crystal, symmetry, theory, result
Sc3Se8Y5, R-3m, r²SCAN, main component V_zz of the EFG tensor at Sc -0.05 ×10²¹ V/m²; (V_xx − V_yy)/V_zz at the Sc site 0.88; modulus of the scandium nuclear quadrupole coupling e²Qq/h 0.279 MHz; frequency of the uppermost Sc NQR line 0.055 MHz
K2MgMo2O8·2H2O, P-1, r²SCAN, energy separation between the two highest valence bands 0.05 eV